Calculated properties

Calculations on MoS2Se2W (space group P3m1) (at 1.5 GPa) with GFN1-xTB (tight binding) yield a directionally averaged hole effective mass (harmonic mean) of 0.608 mₑ. Calculations on theta-Al2O3 (-0.8% uniaxial strain along [010]) with BLYP+D3(BJ) yield a directionally averaged hole effective mass (harmonic mean) of 3.528 mₑ.